Q: What does r2SCAN meta-GGA give for Rh on Mg's site in MgO in Fm-3m (charge +1) (remark: such values missed their lab check)?
A: The O 1s core-electron binding energy shift ΔCEBE referenced to defect-free bulk (initial-state model, mean of 6 atoms at a distance of 2.1 Å from the defect centre) is 1.27 eV.

Task: estimate the r2SCAN meta-GGA result for a pair made of a vacancy on the oxygen sublattice and a hafnium dopant on a zirconium site (VO–HfZr) in baddeleyite (ZrO<sub>2</sub>) (O site (4 × Zr, 2.15–2.27 Å), q = 0) (remark: such values missed their lab check).
Answer: initial-state O 1s core-level shift ΔE<sub>B</sub> with respect to the perfect crystal for the atom at 4.2 Å from the defect centre -0.01 eV